Simulation summary

amorphous Ta2O5 with 4.7 OH per nm², etch step *Ta + *OH + HF(g) → *Ta-F + H2O(g) (HF turning OH into H2O), at a site with one Ta that starts bonded to O at 1.88, O at 1.93, O at 1.98, O at 2.01, O at 2.02 and O at 2.14 Å, 1.27 nm² cell
functional: r²SCAN+rVV10
remark: not checked against measurements; a higher saddle may lie on the way; one patch of a glass that a learned potential made; the saddle covers only a later part of the step; the surface is metastable, as it has a lower form
E$_{a}$ (from the adsorbed state): 0.36 eV
saddle-point energy relative to the separated-reactant asymptote: -0.56 eV

amorphous oxide with a metal composition of In:Ga:Zn = 1:3:2, O atom (bonded to 1 Ga and 2 Zn; 3.11 Å from the defect) at an O vacancy (charge 0; the missing O was bonded to 1 In and 3 Ga; nearest metals Ga at 1.4 Å, Ga at 1.5 Å, Ga at 2.4 Å, In at 2.4 Å and Ga at 3.2 Å)
functional: HSE06 on r²SCAN geometries
remark: such values missed their lab check; a learned potential made the glass
¹⁷O quadrupolar coupling constant C_Q: 2.10 MHz

cubic molybdenum (Mo) (space group Im-3m, no. 229), unsupported Ø 1.27 nm nanowire with [110] axial orientation, made, 36 atoms/cell
functional: DFT (r2SCAN)
mean change in bond length after relaxation, relative to the as-cut structure: -1.9 %
maximum internuclear distance across the wire: 11.5 angstrom

bixbyite indium sesquioxide (space group Ia-3, no. 206), defect pair of an indium-site vacancy and gallium incorporated on the indium sublattice (VIn–GaIn), charge 0, spin 1/2, on the In site with 6 O at a mean 2.19 Å and the In site with 6 O at a mean 2.19 Å, about C1 symmetry, nucleus: O with 1 O at 1.31 Å and 2 In at 2.44 to 2.47 Å, 1.31 Å from the atom with the most spin
functional: PBEsol on HSE06 geometries
isotropic ¹⁷O hyperfine constant A$_{iso}$: -24.0 MHz
anisotropic ¹⁷O hyperfine coupling constant b (A∥ = a + 2b): -73.4 MHz
Voronoi spin population of the atom: 0.435 electrons

hydroxylated MgO(111), with 13.1 bridging OH per nm², C atom (in C6H18HfN3; bonded to 3 H and N; one of 6 alike) of the adsorbed product of the step O-H* + Hf(NMe2)4 → O-Hf(NMe2)3* + HNMe2, coverage 1.09 per nm²
functional: r²SCAN ΔSCF on r²SCAN+rVV10 geometries
remark: its lab check passed, but had no case like this; the product may have lower forms
C 1s BE (vs. E$_{vac}$ of the adsorbate-free surface, one-point calibration to experiment): 288.22 eV

perovskite SrTiO$_{3}$ supercell of 8 formula units with 1 Ti replaced by W and 1 Sr removed, lowest arrangement found, stress-free, space group R3, pseudocubic axes a ≤ b ≤ c, single domain at 0 K and fixed strain
functional: r²SCAN+rVV10 with PBEsol's Born charges and ε∞
remark: this method missed its lab check; the cell is polar, so this may be a frozen ferroelectric's response; omits the quantum motion that keeps real SrTiO3 non-polar
Tr(ε$_{static}$)/3: 122
static dielectric constant along a: 122
static permittivity ε$_{b}$: 122
ε$_{c}$(0): 122

a shorted capacitor of tetragonal (P4mm) BaTiO3 (001) between RuO2-ended SrRuO3(001) electrodes, 17 cation planes thick, ending in BaO, cubic perovskite SrRuO3 strained to fit the film, abrupt single-domain model, with Pb in place of all the outermost cations at its top interface, polarized away from the top interface, at the interface that the polarization points toward
functional: r²SCAN+rVV10
remark: not checked against measurements
area-normalised count of contacts from film barium to electrode ruthenium: 25.4 per nm²
shortest contact distance between film Ba and electrode Ru atoms: 3.41 angstrom
mean contact distance d(Ba_film–Ru_electrode): 3.41 angstrom
area-normalised count of contacts from film barium to electrode strontium: 6.4 per nm²
shortest contact distance between film Ba and electrode Sr atoms: 3.92 angstrom
mean contact distance d(Ba_film–Sr_electrode): 3.92 angstrom

single gas-phase pair of neutral Be and Ne atoms, lowest state found, E(AB) − E(A) − E(B)
functional: scalar-relativistic Hartree-Fock
remark: not checked against measurements
pair potential V(r) at r = 2 Å: 0.822 eV
pair potential V(r) at r = 2.2 Å: 0.554 eV
pair potential V(r) at r = 2.4 Å: 0.360 eV
pair potential V(r) at r = 2.6 Å: 0.227 eV
pair potential V(r) at r = 2.8 Å: 0.140 eV
pair potential V(r) at r = 3 Å: 0.086 eV

1.5×10²¹ cm⁻³ Sn-doped Si$_{3}$Ge (P-4m2 host, Si-site dopant fraction 4.17%), ordered alloy, periodic array of neutral dopants, site beside 2 Si and 2 Ge, at the undoped r2SCAN lattice, site symmetry mm2, no spin-orbit coupling
functional: LAK on r²SCAN geometries
remark: not checked against measurements; another form is close in energy, and other methods may prefer it
energy of the conduction valley at 0.33 of the way from Γ to Z relative to the band edge (undoped host): 0.156 eV
change on doping in the energy of the conduction valley at 0.33 of the way from Γ to Z relative to the band edge: 0.009 eV

clean (001) surface of C54-type TiSi$_{2}$, butylphosphonic acid adsorbed, slab cell with a surface area of 1.57 nm²
functional: r²SCAN+rVV10
remark: not checked against measurements; the slab has a lower form
molecular adsorption energy (negative if bound): -2.43 eV

reaction Rh(Cp)* → Rh* + (Cp)* on Rh(111) precovered with 7.9 CO per nm², lateral cell area: 1.01 nm²
functional: r²SCAN+rVV10//rev-vdW-DF2
remark: this method puts whole depositions too far uphill; the slab's lower magnetic state isn't used
ΔE$_{r}$ (each adsorbed species calculated separately): 0.31 eV

third transition state in the aqueous cleavage of the Si-O bond of Si(OH)2F-OSiH3 (a cluster model of SiO2) by HF with HCl, 3 further explicit waters, etchant at 1 mol/L, its parts already together, associative path; at this point: Si-O breaks
functional: ωB97M-V/SMD//B3LYP-D4
Wiberg bond index of the Si–O bond to the leaving group: 0.23
partial charge on the central Si from IAO population analysis: 2.01 e
partial charge on the leaving oxygen from intrinsic atomic orbital analysis: -0.86 e

a-InGaZnO$_{4}$ (cooling rate 270 K/ps), Ga atom (bonded to 4 O; 3.62 Å from the defect) at an O vacancy holding one H (charge -1; as H on metal; the missing O was bonded to 2 In, 1 Ga and 1 Zn; nearest metals In at 1.9 Å, Ga at 1.9 Å, Zn at 2.0 Å, In at 2.7 Å and Ga at 3.6 Å)
functional: LAK on r²SCAN geometries
remark: such values missed their lab check; a learned potential made the glass; it may ionize in a larger cell; metals trap two of the electrons, and in HSE06 such forms are almost never as stable as charge +1
NQCC C_Q for Ga-71: 24.3 MHz

H-covered 4H-SiC(0001) surface with steps one bilayer high, reaction SiH4(g) + H* → SiH3* + H2(g) (exchange with a surface group; the molecule's Si atom gives one of its own H atoms to the leaving group, and takes the surface's) at a surface C atom at a step's edge, lateral cell area of 2.62 nm²
functional: r²SCAN+rVV10
remark: not checked against measurements; a higher saddle may lie on the way; the saddle covers only a later part of the step
E$_{a}$ from the adsorbed state: 3.28 eV
ΔE$_{TS}$ with reactants at infinite separation as reference: 3.09 eV
reverse reaction barrier relative to the adsorbed product state: 2.73 eV
overall energy barrier including desorption (largest rise from any state to a later one): 3.28 eV

Ca6Cu2Sn7 (space group C2/m), r2SCAN structure, axes b < c < a
functional: DFT (r2SCAN)
product of bulk resistivity and electron mean free path ρ$_{0λ}$ (constant λ, conductivity averaged over directions): 29.6 ×10⁻¹⁶ Ω m²

a shorted capacitor of wurtzite Al0.67Sc0.33N (0001) between C-ended TaC(111) electrodes, 8 cation planes thick, ordered alloy with zigzag chains of the rarer cation, rock-salt TaC strained to fit the film, abrupt single-domain model
functional: HSE06 band edges on the r²SCAN+rVV10 line-up
remark: this method missed its lab check
conduction-band offset from the electrode Fermi level (P away from the interface): 2.12 eV
E$_{C}$ − E$_{F}$ at the interface that the polarisation points towards: 2.54 eV
hole Schottky barrier height with polarization pointing away from the interface: 2.16 eV
p-type SBH (polarization into the interface): 1.74 eV

Mn at the coincidence interface of Mo(110) with β-Si3N4(0001), one solute atom per 1.05 nm², matched at 15:2 surface cells, rotated by 19.5°, Si3N4 strained by 3.6% and 1.5%
functional: DFT (r2SCAN)
remark: not checked against measurements; an idealized interface, with no sites tried inside the Si3N4; the fracture surfaces are metastable; includes a transfer of charge that parted faces wouldn't have
E$_{seg}$^FS, solute from a bulk substitutional site in Mo to the Si$_{3}$N$_{4}$ fracture surface (negative = binding): -1.64 eV

the gas-phase dissociation SnCl2(OtBu) → SnCl(OtBu) + Cl
functional: r²SCAN-D4//ωB97X-D3(BJ)
remark: not checked against measurements
bond dissociation energy D_0: 2.06 eV

the gas-phase dissociative ionization e⁻ + SiH3(NSi2H6) → SiH3 + NSi2H6⁺ (rearranged) + 2 e⁻
functional: r²SCAN-D4//ωB97X-D3(BJ)
remark: not checked against measurements
thermochemical threshold E$_{th}$(0 K): 10.31 eV

a-HfO$_{2}$ (6.7 OH/nm²), reaction O-H* + HfI4 → O-HfI3* + HI at a full inhibitor layer of aniline (bound by aniline + OH* → C6H6N* + H2O; 4.2 per nm²), slab cell with a surface area of 1.19 nm²
functional: optB88-vdW//r²SCAN+rVV10
remark: not checked against measurements; one patch of a glass that a learned potential made; other bonds change too
reaction energy from the separated reactants to the adsorbed products: 0.87 eV
ΔE, separated reactants → separated products: 0.11 eV

cubic silicon (Si) (space group Fd-3m, no. 227), Ni substituting for Si at the 30° Shockley partial, Burgers vector 1/6⟨112⟩, line along ⟨110⟩, glide plane (111), core structure: glide set, with its core atoms paired along the line, one defect per 15.4 Å of line
functional: DFT (r2SCAN)
d$_{NN}$(Ni) at the dislocation core, q = 0: 2.26 angstrom
Löwdin charge on Ni at the dislocation core in charge state 0: 0.49 e
separation between the most favourable binding site and the centre of the dislocation core in charge state 0: 2.0 angstrom
excess Voronoi volume, in the undecorated dislocation core, of the lowest-energy site for defect charge 0: 8.2 %

β-Si3N4(0001) with 6.0 NH2 and 6.0 NH per nm², reaction N-H* + SiCl4 → N-SiCl3* + HCl (first ligand exchange), 1.50 nm² cell
functional: transition-state theory on ωB97M-V//r²SCAN+rVV10
remark: r2SCAN+rVV10 missed its lab check on barriers; a lower path may exist
log₁₀ of the rate of crossing the barrier from the gas, per free site, in s⁻¹, at p = 1 Torr and T = 100 °C: 3.4
log₁₀ of the rate of crossing the barrier from the gas, per free site, in s⁻¹, at p = 1 Torr and T = 200 °C: 2.8
log₁₀ of the rate of crossing the barrier from the gas, per free site, in s⁻¹, at p = 1 Torr and T = 300 °C: 2.4
log₁₀ of the rate of crossing the barrier from the gas, per free site, in s⁻¹, at p = 1 Torr and T = 400 °C: 2.1
log k (base 10, s⁻¹) referenced to the adsorbed state, T = 100 °C: 10.6
log k (base 10, s⁻¹) referenced to the adsorbed state, T = 200 °C: 11.1

dissociative electron attachment to gas-phase BF$_{2}$I yielding BFI⁻ + F
functional: B2GP-PLYP-D3(BJ)//ωB97X-D3(BJ)
remark: not checked against measurements
thermochemical threshold E$_{th}$(0 K): 5.16 eV

gas-phase reaction cyclo[CH(SiH3)CHCHCHCH] → cyclo[C(SiH3)CHCHCHCH] + H
functional: CCSD(T)//PBE0-D3(BJ)
remark: not checked against measurements
ΔH$_{rxn}$ at 298 K: 352.1 kJ mol⁻¹

the reaction CH3C(CH2)NCCH2* → CH3C(CH)NCCH2* + H* on Si-terminated CoSi2(111)
functional: RPBE//rev-vdW-DF2
remark: not checked against measurements
ΔE$_{r}$ (each adsorbed species calculated separately): 0.17 eV

alpha-molybdenum disilicide, magnesium incorporated on the molybdenum sublattice (MgMo)
functional: DFT (PBEsol)
remark: not checked against measurements
lowest eigenvalue of the elastic dipole tensor (positive for lattice expansion): 7.0 eV
median of the three elastic dipole tensor eigenvalues (positive when the crystal tends to expand): 8.2 eV
highest principal component of the elastic dipole tensor, P$_{max}$ (positive for expansion of the host): 8.2 eV

amorphous gallium zinc oxide with an atomic Ga:Zn ratio of 2:1, O atom (bonded to 2 Ga and 2 Zn at 1.90 to 2.19 Å), melt-quench model no. 1, without defects
functional: HSE06 on r²SCAN geometries
remark: such values missed their lab check; a learned potential made the glass
¹⁷O quadrupolar coupling constant C_Q: -3.84 MHz

cubic gold (Au) (space group Fm-3m, no. 225), Mo replacing Au at the coherent twin interface with (111) twin plane
functional: DFT (r2SCAN)
remark: this method missed its lab check
Δγ per 1% of sites (dilute random solution estimate): 2.2 mJ/m²

single gas-phase pair of neutral Sr and Nb atoms, minimum-energy electronic state among those found
functional: scalar-relativistic r²SCAN
HOMO level at 0.3 Å separation: -4.32 eV
HOMO level at 0.35 Å separation: -1.01 eV
HOMO level at 0.4 Å separation: -2.68 eV
HOMO level at 0.45 Å separation: -5.07 eV
HOMO level at 0.5 Å separation: -5.48 eV
HOMO level at 0.6 Å separation: -4.90 eV

Al$_{0.83}$Sc$_{0.17}$N (wurtzite), Y content 8.33% of cation sites, 0 GPa, one Al$_{36}$Sc$_{8}$Y$_{4}$N$_{48}$ quasirandom supercell, spatially uniform +P to −P switching through P6_3/mmc
functional: r²SCAN+rVV10
remark: not checked against measurements
switching barrier E$_{b}$: 153.4 meV per formula unit
E$_{reversed}$ − E$_{initial}$ (dopants fixed in place): 4.1 meV per formula unit

gas-phase reaction W(NEt2)5 → W(NEt2)4 + NEt2
functional: ωB97M-V//PBE0-D3(BJ)
remark: not checked against measurements
ΔH$_{diss}$(298 K) of the bond: 161.6 kJ mol⁻¹
free energy change ΔG for the reaction at 298 K, 1 bar: 87 kJ mol⁻¹
free energy change ΔG for the reaction at 500 K, 1 bar: 41 kJ mol⁻¹
free energy change ΔG for the reaction at 700 K, 1 bar: -4 kJ mol⁻¹

wurtzite ZnO (10-10) slab model (space group P63mc, 8 cation layers, no substrate), before adsorption
functional: r²SCAN+rVV10
remark: the same calculation in HSE06 missed its lab check; the k-mesh can miss a band edge
bulk-referenced ionization potential (average of the two surfaces): 6.26 eV